Q: What does r²SCAN give for monoclinic Ga2FeAsS3 (Cm, monoclinic) (remark: not the ground state)?
A: The mean Fe-site bond distance (CN = 4) is 2.335 angstrom.